Calculated properties

formula	case	method	remark	result
gaseous SiH2F2	name: difluorosilane	G0W0@ωB97X-D3(BJ)//ωB97X-D3(BJ)	-	binding energy of occupied level 1, counted from the highest, with levels of like energy grouped 13.2 eV; binding energy of occupied level 2, counted from the highest, with levels of like energy grouped 15.3 eV; binding energy of occupied level 3, counted from the highest, with levels of like energy grouped 15.8 eV; binding energy of occupied level 4, counted from the highest, with levels of like energy grouped 16.2 eV; binding energy of occupied level 5, counted from the highest, with levels of like energy grouped 17.3 eV; binding energy of occupied level 6, counted from the highest, with levels of like energy grouped 17.9 eV
bixbyite scandium oxide	(Va_Sc + N_O) complex, ground-state structure at each charge state q	DFT-HSE06	not checked against measurements	ΔV_rel (q = +2, EF = EV) 4.6 Å³; V_rel (q = +2, EF = CBM) 7.2 Å³; (dE_f/dε_∥)_min over orientations, (001) biaxial strain, tension positive, q = +2, EF = E_VBM -71 meV/%; (dE_f/dε_∥)_max over orientations, (001) biaxial strain, tension positive, q = +2, EF = E_VBM -45 meV/%; lowest slope of formation energy vs. tensile strain among defect orientations, uniaxial stress along [110], charge +2, Fermi level at the valence band maximum -50 meV/%; strain coefficient of the formation energy (tension positive) for uniaxial loading along [110] with free lateral relaxation, most positive over orientations, charge +2, Fermi level at EV 16 meV/%